First-principles data

HSE06 hybrid DFT gives AlAgYLa (P4mm) a density of states within about 0.2 eV of the Fermi level of 0.558 states/eV per atom and a mean Fermi velocity of 4.071 10⁵ m/s.

DFT (PBEsol) predicts that the (010) surface of RuNi4 (Immm) (5.3 Å film) has a density of states within about 0.2 eV of the Fermi level of 1.752 states/eV per atom, a spin polarisation near the Fermi level of -16.99 % and a largest spin moment on one atom of 0.585 μB.

HSE06 hybrid DFT predicts that the GaPdY₂ (110) surface (Fm3̄m) (5.0 Å thick film) has a density of states within about 0.2 eV of the Fermi level of 0.896 states/eV per atom.

DFT (PBEsol) predicts that the (110) surface of Cs2Rh2NiS4 (Fmmm) (7.6 Å film) has a density of states within about 0.2 eV of the Fermi level of 0.839 states/eV per atom, a spin polarisation near the Fermi level of 11.33 % and a largest spin moment on one atom of 0.488 μB.

r2SCAN meta-GGA gives the (110) surface of V3AsN (Cmcm) (11.7 Å film) (remark: doubtful: the cells may differ in a second way, such as a distortion that only some of them made, so their differences needn't come from the stated change) a density of states within about 0.2 eV of the Fermi level of 0.658 states/eV per atom.

r²SCAN+rVV10+SOC predicts that the Au₈Pd₂Y (100) surface (C2/m) (7.2 Å thick film) (remark: doubtful) has a density of states within about 0.2 eV of the Fermi level of 0.403 states/eV per atom.

HSE06 hybrid DFT gives a (0001) thin film of AlCo₂Ge₂ (film thickness ~9 Å, plane indexed on the ordered lattice, Si replacing the outermost Ge atoms) a density of states within about 0.2 eV of the Fermi level of 0.196 states/eV per atom.

r²SCAN+SOC gives the Sn₃Pd₂ (0001) surface (P6₃/mmc) (13.0 Å thick film) (remark: doubtful) a density of states within about 0.2 eV of the Fermi level of 0.442 states/eV per atom.

r2SCAN meta-GGA predicts that the Nb₁₁Ta (001) surface (Immm) (4.9 Å thick film) has a density of states within about 0.2 eV of the Fermi level of 0.767 states/eV per atom.

DFT (PBEsol) gives the (110) surface of MnRhCoSi (F-43m) (8.1 Å film) a density of states within about 0.2 eV of the Fermi level of 0.662 states/eV per atom, a spin polarisation near the Fermi level of 14.63 % and a largest spin moment on one atom of 3.698 μB.

DFT (PBEsol) predicts that the (112̄0) surface of lanthanum orthoferrite (LaFeO₃) (R3̄c) (8.2 Å thick film) has a density of states within about 0.2 eV of the Fermi level of 0.452 states/eV per atom, a spin polarisation near the Fermi level of -72.97 % and a largest spin moment on one atom of 2.880 μB.

HSE06 hybrid DFT gives a (0001) thin film of iridium (Ir) (thickness of about 13 Å, with substitution of the outermost Ir by Pt) a density of states within about 0.2 eV of the Fermi level of 0.937 states/eV per atom.

HISS+SOC gives the Al₃IrCa₃Si₂ (101̄0) surface (P6̄2m) (5.9 Å thick film) a density of states within about 0.2 eV of the Fermi level of 0.764 states/eV per atom.

DFT (PBEsol) predicts that Rh₂ScSi (I4/mmm) has a density of states within about 0.2 eV of the Fermi level of 0.280 states/eV per atom and a mean Fermi velocity of 6.513 10⁵ m/s.

HSE12s predicts that the (110) surface of Ir2Ni5Ga (Fmmm) (8.3 Å film) has a density of states within about 0.2 eV of the Fermi level of 0.566 states/eV per atom.

DFT (PBEsol) gives the Al₂AuSc₃ (110) surface (P4/mmm) (9.6 Å thick film) a density of states within about 0.2 eV of the Fermi level of 0.895 states/eV per atom.

r2SCAN meta-GGA gives the Mg₄Ca₃ (001) surface (I4/mmm) (14.7 Å thick film) (remark: doubtful) a density of states within about 0.2 eV of the Fermi level of 0.546 states/eV per atom.

r2SCAN meta-GGA predicts that the SnNiSb (0001) surface (R3̄m) (14.1 Å thick film) has a density of states within about 0.2 eV of the Fermi level of 0.540 states/eV per atom.

DFT (PBEsol) predicts that the PdTi (110) surface (P4/mmm) (15.8 Å thick film) has a density of states within about 0.2 eV of the Fermi level of 1.337 states/eV per atom.

HSE06 hybrid DFT gives the Sn₂BaGe₂ (100) surface (I4/mmm) (9.8 Å thick film) (remark: doubtful) a density of states within about 0.2 eV of the Fermi level of 0.383 states/eV per atom.

HSE06 hybrid DFT predicts that the (001) surface of Mg5Pd6Sn (P2/m) (13.2 Å film) has a density of states within about 0.2 eV of the Fermi level of 0.312 states/eV per atom.

r2SCAN meta-GGA predicts that the WZrGe (001) surface (Pnma) (12.4 Å thick film) has a density of states within about 0.2 eV of the Fermi level of 0.547 states/eV per atom.

HSE06 hybrid DFT gives the CuPt₂Co₂ (010) surface (Imm2) (3.6 Å thick film) a density of states within about 0.2 eV of the Fermi level of 0.322 states/eV per atom, a spin polarisation near the Fermi level of -22.23 % and a largest spin moment on one atom of 2.423 μB.

r²SCAN+SOC gives Pd₈Rh (I4/mmm) a density of states within about 0.2 eV of the Fermi level of 2.021 states/eV per atom.

r²SCAN+rVV10 predicts that the Ni₅Sc₄Sr (110) surface (P4/mmm) (6.8 Å thick film) has a density of states within about 0.2 eV of the Fermi level of 0.628 states/eV per atom.

r2SCAN meta-GGA predicts that the Ir₂Fe (100) surface (C2/m) (9.3 Å thick film) (remark: not the ground state) has a density of states within about 0.2 eV of the Fermi level of 0.989 states/eV per atom, a spin polarisation near the Fermi level of -2.09 % and a largest spin moment on one atom of 3.206 μB.

r²SCAN+SOC predicts that the ordered Ta₂Ge₀.₅Si₀.₅ (101) surface (P4/mcc) (7.9 Å thick film) has a density of states within about 0.2 eV of the Fermi level of 0.688 states/eV per atom.

DFT (PBEsol) predicts that the (110) surface of PtNi4Cu4 (I4/mmm) (10.7 Å film) has a density of states within about 0.2 eV of the Fermi level of 1.418 states/eV per atom.

optB88-vdW predicts that the (10-10) surface of Sc6PtSe2 (P-62m) (19.4 Å film) has a density of states within about 0.2 eV of the Fermi level of 1.163 states/eV per atom.

DFT (PBEsol) gives the NiCo₂Rh (112̄0) surface (P3m1) (6.4 Å thick film) a density of states within about 0.2 eV of the Fermi level of 1.422 states/eV per atom, a spin polarisation near the Fermi level of -46.67 % and a largest spin moment on one atom of 1.977 μB.

HSE06 hybrid DFT predicts that the HfGeS (100) surface (P4/nmm) (9.0 Å thick film) has a density of states within about 0.2 eV of the Fermi level of 0.222 states/eV per atom.

r2SCAN meta-GGA predicts that the SnIn₆Au₂ (101̄0) surface (P3̄m1) (8.0 Å thick film) (remark: doubtful) has a density of states within about 0.2 eV of the Fermi level of 0.366 states/eV per atom.